DFT (PBEsol) gives CrNbO4 in Cmcm (in the unit cell of CrVO4) an electron effective mass m* of 0.78 m0. DFT (PBE) gives HfO6Si2 in C222 (applied [001]–[100] shear of +3%) an electron effective mass m* of 0.58 m0.